DFT results

According to r2SCAN, the complex formed by gallium replacing silicon and vanadium replacing silicon in 4H-SiC [No. 186] (on the hexagonal site of Si and the quasi-cubic site of Si, net spin 1 μB at charge -1 and 2 μB at charge -2) (remark: the pair isn't bound at some charges) has a configuration coordinate displacement ΔQ for the -1/-2 transition of 0.63 amu^½ Å and a largest atomic displacement between the -1 and -2 charge states of 0.07 Å.

At the HSE06 level, oxygen in place of carbon close to where SiO2 meets the polar surfaces of the 4H polytype of SiC (6.2 Å into the 4H-SiC from interface 2, the C face, (000-1), of 4H-SiC against SiO2, at a site bonded to 4 Si) (remark: one site in one model) shows a M_tot (spin) for charge state +1 of 1 μ_B, a shortest interatomic distance from the O atom to a bonded neighbour, Si, charge state +1 of 1.815 Å, an atomic charge of O in the intrinsic atomic orbital basis, charge state +1 of -0.79 e and a largest atomic Hirshfeld spin population, on Si, charge state +1 of 0.38 μ_B.

According to r2SCAN+rVV10//rev-vdW-DF2, the decomposition of surface-bound H2 to 2 surface-bound hydrogen atoms on Ru(0001) already carrying 6.9 Cl per nm² (1.02 nm² cell) (remark: the same calculation in rev-vdW-DF2 missed its lab check on clean surfaces' barriers; the top lies below the separated reactants or products) has a transition-state energy relative to the adsorbed reactant of -0.07 eV and a reverse reaction barrier with respect to separately adsorbed products of 0.68 eV.

According to HSE06, the complex formed by aluminum replacing boron and a boron antisite on the nitrogen site in h-BN (at the measured lattice, charge +3, spin 1/2, about Cs symmetry, nucleus: B with 3 N at 1.42 to 1.51 Å, 2.55 Å from the atom with the most spin, mean of 2 alike) (remark: in a test radical the isotropic part was over 25% off the all-electron value) has a ¹¹B Fermi contact term A_iso of 17.7 MHz and an axial part b of the boron-11 hyperfine tensor (where A∥ = a + 2b) of 1.81 MHz.

At the HSE06 level, an O vacancy with added NH near the interface of monoclinic HfO2(001) on amorphous SiO2 (2.0 Å into the amorphous SiO2 from interface 1) (remark: one site in one model) shows a M_tot (spin) for charge state +4 of 0.00 μ_B.

At the r2SCAN+rVV10 level, the band of the symmetric C-H stretch of CH3 bonded to Si (3 modes per cell) at the reacting site before the step O-SiMe3* + SiCl4 → O-SiCl3* + SiMe3Cl (earlier: SiMe3(NMe2) binds at O-H and loses NMe2 as HNMe2) on SiO2(101) (α-cristobalite, 4.9 single silanols/nm²) (1.6 nm² cell) shows a d_avg of the bonds involved in the stretching mode of 1.095 Å and a longitudinal Cartesian force constant between the bonded atoms of 30.0 eV/Å².

At the TASK level, Ga_Si near the Si3N4/Al0.25Ga0.75N polar-face interfaces (5.0 Å into the amorphous Si3N4 from interface 2, the N face, (000-1), of Al0.25Ga0.75N against Si3N4, at a site bonded to 4 N) (remark: one site in one model; shallow levels aren't counted) shows a thermodynamically stable charge state for EF at the Al0.25Ga0.75N valence band maximum of 0.00 e and a stable charge state for the Fermi level at the Al0.25Ga0.75N conduction band minimum of -1 e.

At the RPBE//r2SCAN+rVV10 level, the etch step F2(g) → F (on a further Si) + F (on the site's neighbour Ge and a further Ge), with the surface's Ge-Ge parted (the first reaction of F2 near the Si-Ge back bond of (*Ge)2(*GeF)SiF) on (100)-oriented Si0.5Ge0.5 with a 2×1 surface whose dimer atoms each carry one F (at a site with one Si that starts bonded to F at 1.59, Ge at 2.38, Ge at 2.39 and Ge at 2.46 Å, 1.22 nm² cell) (remark: not checked against measurements; one random arrangement of the alloy) shows an adsorption energy of the pre-reaction complex (negative if exothermic) of 0.24 eV and an E_rxn (product minus isolated reactants) of -4.50 eV.

At the transition-state theory with Eckart tunneling on PBE0-D3(BJ)//ωB97X-D3(BJ) level, the protonolysis reaction MoCl5(g) + PH3(g) → Mo(PH2)Cl4(g) + HCl(g) (remark: the same calculation in ωB97M-V missed its lab check on rates) shows a log10 of the high-pressure-limit rate constant (cm³ molecule⁻¹ s⁻¹) at 100 °C of -19.7, a log10 of the high-pressure-limit rate constant (cm³ molecule⁻¹ s⁻¹) at 200 °C of -18.5, a log10 of the high-pressure-limit rate constant (cm³ molecule⁻¹ s⁻¹) at 300 °C of -17.7 and a log10 of the high-pressure-limit rate constant (cm³ molecule⁻¹ s⁻¹) at 400 °C of -17.0.

At the HSE06 ΔSCF on r2SCAN+rVV10 geometries level, a C atom (bonded to 3 H and Al, and to Hf of the surface) of intact adsorbed AlHMe2 on hydroxylated m-HfO2(-111) slab with 2.3 singly coordinated and 2.3 bridge-bonded OH groups per nm² of surface (coverage 0.76 per nm²) (remark: its lab check passed, but had no case like this; a bond of the surface opens) shows a BE(C 1s) relative to E_vac of the surface prior to adsorption (single-line experimental calibration) of 288.29 eV.

According to PBEsol, W substituting for Ru at the Σ5 (210)[001] symmetric tilt grain boundary in CsCl-type RuAl (0.84 solute atoms per nm²) (remark: not checked against measurements) has a most-stable-site segregation energy, bulk RuAl same-site reference, negative when bound of -1.87 eV.

At the DD-RSH-CAM level, cadmium replacing aluminum in ordered Ga0.875Al0.125As [No. 216] (an ordered alloy) (remark: spin-orbit coupling matters here, and is left out; may be too deep; this method missed its lab check) shows an acceptor ionization energy (0/1-) of 0.19 eV and a (0/1-) level's depth below the conduction band minimum of 1.52 eV.